amorphous HfO2 with 6.7 OH per nm², reaction O-[C3H9Si]* + HfCp(NMe2)3 → O-Hf(C5H5)(NMe2)2* + [C3H9Si]NMe2 (HfCp(NMe2)3 = (cyclopentadienyl)tris(dimethylamido)hafnium) at a full inhibitor layer of (dimethylamino)trimethylsilane (bound by SiMe3(NMe2) + H* → SiC3H9* + C2H7N; 2.5 per nm²), 1.19 nm² cell
functional: optB88-vdW//r2SCAN+rVV10
remark: not checked against measurements; one patch of a glass that a learned potential made; other bonds change too
reaction energy before product desorption, relative to the separated reactants: 0.12 eV

pristine (0001) facet of α-phase Al2O3, surface Al atom (bonded to 3 O, and to N of the adsorbate; 0.4 Å above the adsorbate-free surface's top heavy atom) beside intact adsorbed SiMe3(NHSiMe3), at a coverage of 0.73/nm²
functional: PBEsol ΔSCF on r2SCAN+rVV10 geometries
remark: its lab check passed, but had no case like this
binding energy offset of the aluminum 2p3/2 photoemission peak from the substrate's own peak: -0.21 eV

monoclinic P21/c HfO2 with 3.12% cation-site Sr doping and 1.56% of O sites vacant for charge compensation, in-plane lattice fixed to the polar phase's (111) plane at +3% biaxial strain, most stable orientation of this phase, one Hf31SrO63 special quasirandom structure
functional: r2SCAN
remark: not checked against measurements
smallest pseudocubic lattice constant: 4.986 Å
bpc (apc ≤ bpc ≤ cpc): 5.166 Å
long-axis lattice parameter of the pseudocubic cell: 5.336 Å

silicon-I, B_{Si}–Va_{Si} complex, charge 0, spin 1/2, about Cs symmetry, nucleus: Si with 3 Si at 2.34 Å, with the most spin
functional: r2SCAN on HSE06 geometries
remark: the isotropic part lacks core polarization
isotropic HFCC of ²⁹Si: -313 MHz
anisotropic ²⁹Si hyperfine constant b (A∥ = a + 2b): -55.2 MHz

the aqueous equilibrium [CrCl3(H2O)3] ⇌ [CrCl3(OH)(H2O)2]⁻ + H⁺
functional: r2SCAN-D4/SMD//B3LYP-D4 with 12 explicit outer waters
remark: the same calculation in ωB97M-V/SMD missed its lab check; the method's mean absolute error on like measurements is 2.6 log units
negative base-10 logarithm of the acid dissociation constant at 25 °C: 6.4

amorphous SiO2 terminated with free OH groups at 1.4 per nm², etch step (*O)3Si(OH) + HF(g) → (*O)3SiF + H2O(g) (HF replacing OH), initial coordination shell of the reacting Si: 4 O at 1.62, 1.64, 1.64 and 1.66 Å, scissile bond 1.62 Å, supercell area 1.45 nm²
functional: HSE06-D3(BJ)//r2SCAN+rVV10
remark: not checked against measurements; one patch of a glass that a learned potential made; one site of one small amorphous model; other bonds change too; the surface is metastable, as it has a lower form
E_rxn (non-interacting products minus non-interacting reactants): -0.38 eV
adsorbed product complex energy with respect to the isolated reactants: -0.68 eV
desorption energy of the gas-phase product: 0.30 eV

Ge-doped layered hexagonal Al0.75Sc0.25N with charge-compensating cation vacancies (Ge on 6.25%, vacancies on 2.08% of cation sites), layers held flat, stress-free, Al32Sc12Ge3N48 SQS supercell, one configuration
functional: HSE06 on r2SCAN+rVV10 geometries
remark: not checked against measurements
relative energy (wurtzite phase = 0): 136.4 meV per formula unit

reaction Ru(C2H5)Cp(CO)2* → Ru(CH3CH)Cp(CO)2* + H* on Ru(0001) precovered with 1.3 (Cp) per nm², slab cell with a surface area of 1.59 nm²
functional: harmonic transition-state theory on RPBE//rev-vdW-DF2
remark: may be too fast, as any rise to the separated fragments isn't counted
log10(kf/s⁻¹) at 200 °C: 8.8
log10(kf/s⁻¹) at 300 °C: 9.5
log10(kf/s⁻¹) at 400 °C: 10.0
log10 of the reactive sticking probability at 300 °C, assuming no blocking by the layer: -7.9

P42/nmc-phase HfO2 whose cation sites are 3.12% Ca and whose O sites are 1.56% vacant, the vacancies compensating the dopant, in-plane lattice fixed to the polar phase's (111) plane at -1% biaxial strain, most stable orientation of this phase, one Hf31CaO63 special quasirandom structure
functional: PBEsol
remark: the same calculation in r2SCAN+rVV10 missed its lab check; the tetragonal cell is distorted, and is tetragonal only on average
average clamped static dielectric constant: 32.3
static εzz at fixed strain, z along the film normal and the fourfold axis at about 55° to z: 36.8
smallest eigenvalue of the static εr tensor at zero strain change: 22.7
intermediate principal static dielectric constant at constant strain: 32.3
greatest principal value of the static relative permittivity tensor at zero strain change: 41.9

adsorbed lutetium atom on the Al/Lu-terminated (100) facet of Al3Lu in the cubic L1_2 phase, without reconstruction, thermodynamically most stable termination
functional: PBEsol + transition-state theory with r2SCAN vibrations
remark: the same calculation in r2SCAN missed its lab check on pure metals' adatoms; the barrier is too low for transition-state theory
log10[D_defect (cm²/s)] at T = 300 °C: -4.7
log10 surface mass diffusivity δD [cm³/s], stoichiometric crystal, 100 °C: -48.0
log10 surface mass diffusivity δD [cm³/s], stoichiometric crystal, 300 °C: -34.6
log10 surface mass diffusivity δD [cm³/s], stoichiometric crystal, 400 °C: -30.8

Rh(111) with 4.0 F per nm² on its terrace, etch step *RhF2 + *F → RhF3(g) (the Rh is an adatom, and takes F from the terrace), 0.99 nm² cell
functional: rev-vdW-DF2//r2SCAN+rVV10
remark: not checked against measurements; its electronic state is in doubt; r2SCAN+rVV10's magnetism here may be an artefact; the open-shell product is less sure
E_rxn to the isolated products: 3.60 eV
product desorption energy: 3.19 eV
desorption energy of the gaseous product relative to its most stable adsorbed state found: 3.59 eV

pristine NiAl (110) facet, C atom (bonded to 3 H and O) of intact adsorbed MeOH, at a coverage of 1.08/nm²
functional: PBEsol ΔSCF on r2SCAN+rVV10 geometries
remark: not checked against measurements
core-level C 1s binding-energy shift (relative to C bonded to 3 H and O in gaseous MeOH, after adding the adsorbate-free surface's work function): -0.94 eV